VNbO<sub>4</sub> [Imm2, no. 44]; PBEsol; a: 3.946 Å; cell length b: 6.147 Å; c-axis lattice parameter: 8.672 Å
BiAsO<sub>4</sub> [I4<sub>1</sub>/a, no. 88]; PBE; a: 5.165 Å; c-axis lattice parameter: 11.89 Å; mass density: 7.287 g/cm³; average nearest-neighbour interatomic distance: 1.859 Å; shortest interatomic distance: 1.744 Å [measured: a = 5.08, c = 11.7 Å (tetragonal), density = 7.64 g/cm³ (tetrarooseveltite, scheelite type, from X-ray cell)]